r²SCAN predicts that K3I2Br [P-3m1] has a computed energy band gap of 4.47 eV.

an optimally tuned hybrid gives Mg6SiO8 [Fm-3m] a computed energy band gap of 8.56 eV.

r²SCAN+U predicts that Li2Mn3O7 [P-1] has a rigidity modulus of 57 GPa and a Young's modulus of 143 GPa.

r²SCAN+rVV10 gives Ag2HgGeSe3S [Cm] an average volume per atom of 24.9 A^3/atom.

r²SCAN predicts that ordered Sn0.5Ge0.5O2 [P-42_1m] has an enthalpy of formation of -1.80 eV per atom.

r²SCAN gives Li5GaF8 [P4332] a magnetic moment per atom of 0.00 μ_B/atom.

HSE gives monticellite (calcium magnesium orthosilicate) a computed direct band gap of 6.53 eV.

DD-r²SCANH with spin-orbit coupling gives ZnAlSbTe [R3m] a DD-r2SCANH minimum direct gap minus fundamental gap of 0.00 eV.

r²SCAN+U gives MnSn(PO4)2 [C2/m] a ρ_calc of 4.19 g/cm³ and an E_hull (compound itself excluded from the hull) of 3 meV per atom.

r²SCAN+rVV10 predicts that thiospinel CuTi2S4 [Fd-3m] has an enthalpy of formation of -1.38 eV per atom.

r²SCAN+rVV10 gives Cd3TeS2 [Cc] a bulk modulus B_0 of 55 GPa.

r²SCAN gives HfTiZnN [Cmcm] a bulk modulus B_0 of 169 GPa.

HSE predicts that protactinium vanadium oxide (PaV3O6) [R3] has a computed direct band gap of 1.23 eV.

HSEsol predicts that chalcopyrite BeGeAs2 has a computed energy band gap of 1.22 eV.

HSE predicts that potassium cobalt platinum sulfide (K2CoPt2S4) [Fmmm] has a computed direct band gap of 2.16 eV, a ρ_calc of 5.08 g/cm³ and an E_hull (compound itself excluded from the hull) of 60 meV per atom.

r²SCAN gives lanthanum iridium phosphide (La5Ir19P12) [P-62m] a bulk modulus B_0 of 217 GPa.

HSE gives ordered Sr0.75Ca0.25ClF [P4mm] a computed direct band gap of 7.15 eV.

r²SCAN+rVV10 predicts that the (010) face of mercury bismuth antimonide (Hg3Bi4Sb2) [C2/m] has an E_vac − E_F of 4.12 eV.

the RPA on the spins' coupling (on r²SCAN+U's orbitals) gives thallium iron fluoride (TlFeF6) [R-3] (remark: too small to rank the orders) an E_AFM − E_FM (RPA) of -5 meV per magnetic atom.

r²SCAN predicts that the (100) face of Li2SrSiSe4 [I-42m] has an ionization energy of 6.29 eV.

PBEsol+DMFT at 600 K with a fixed double counting gives iron beryllium silicide (Fe2BeSi) [I4/mmm] a minimum of the magnetic-ion character at the VBM and at the CBM (DMFT, 0 if gapless or if the gap is set by a wide band) of 0.00 % and a mean long-time local moment on iron in dynamical mean-field theory of 0.45 μB.

r²SCAN gives the (100) face of thorium rhodium antimonide (ThRhSb) [F-43m] a γ_surf of 1.10 J m-2.

r²SCAN gives zirconium zinc carbide (Zr2ZnC) [Cmcm] an average volume per atom of 16.4 A^3/atom.

HSE gives Na7O2Cl3 [I4/mmm] a computed direct band gap of 3.57 eV.

r²SCAN gives Zn5SeS4 [P3m1] an average volume per atom of 20.2 A^3/atom.

r²SCAN+rVV10 gives In2BiP [I-42d] an average volume per atom of 31.0 A^3/atom.

r²SCAN gives the (130) face of Zr2ZnIn3 intermetallic [Cmmm] a γ_surf of 1.37 J m-2.

HSE gives rubidium aluminum hydride (Rb2AlH5) [P4/mmm] a computed energy band gap of 3.24 eV.

r²SCAN predicts that the (100) surface of Ag3(SeO4)F [P-43m] has a γ_surf of 0.37 J m-2.

r²SCAN gives GaHf3N2 [P63/mmc] a rigidity modulus of 125 GPa and a Young's modulus of 307 GPa.

r²SCAN+D4 gives Sb4Te3 [R-3m] an enthalpy of formation of -0.08 eV per atom.

r²SCAN gives the (01-12) face of lithium iron germanide (LiFe6Ge4) [R-3m] a γ_surf of 1.34 J m-2.